Computed values

We ran DFT-r2SCAN on tetragonal RhCo2Cr [I-4m2, #119] and found that its permittivity at 633 nm (ε1) is -0.83 and its permittivity at 633 nm (ε2) is 35.

We ran DFT-r2SCAN on orthorhombic PtSr2H6 [Cmce, #64] and found that its mean Bader basin volume (Sr) is 18.1 Å³, its mean Bader basin volume (Pt) is 23.0 Å³ and its mean Bader basin volume (H) is 8.2 Å³.